First-principles data

Formula  Space group  Theory  Remark  Mixing enthalpy with respect to I4/m Cd5SSe4 and I4/m Cd5STe4 [meV/atom]
ordered CdS0.2Te0.4Se0.4  C2/m  OFR2  doubtful: it includes the strain energy of another functional's geometry  13.35